formula & space group & theory & shear modulus G [GPa] & Young modulus [GPa] \\
\hline
Cu5Li2Na3O6F2 & No. 11 & r²SCAN & 30 & 76 \\